- Ge6Ru7Sc4 in Im-3m, #229, after r2SCAN structural relaxation: PBEsol areal ballistic conductance for transport normal to the (001) plane 0.316 ×10¹⁵ S/m², areal ballistic conductance for transport normal to the (110) plane 0.318 ×10¹⁵ S/m², areal ballistic conductance for transport normal to the (111) plane 0.322 ×10¹⁵ S/m²
- an extra Rh atom in amorphous W36Si14N50, relaxed from the largest voids, mean over sites: RPBE on r2SCAN geometries (remark: the same calculation in r2SCAN missed its lab check; a learned potential made the glass; the glass settled further at some sites; single hops understate the barrier to diffusion) lowest single-hop migration barrier 1.00 eV, E_sol(TS) of the lowest-barrier hop, ref. bulk Rh 1.61 eV
- gaseous CrF3: PBE0-D3(BJ) broken-symmetry (BS) doublet energy referenced to the quartet 76.3 kJ/mol
- gas-phase ion-pair formation e⁻ + GaMe2(OCH2CF3) → GaMe(OCH2CF3)⁺ + CH3⁻ + e⁻: PBE0-D3(BJ)//ωB97X-D3(BJ) (remark: not checked against measurements) thermochemical threshold at 0 K 9.76 eV